Calculations on the HF + bare siloxane-terminated α-quartz SiO$_{2}$(0001) system (adsorbed without dissociation, 0.70/nm²) with rev-vdW-DF2//r2SCAN+rVV10 (remark: not checked against measurements) yield an adsorption energy, negative when adsorption is favourable of -0.22 eV.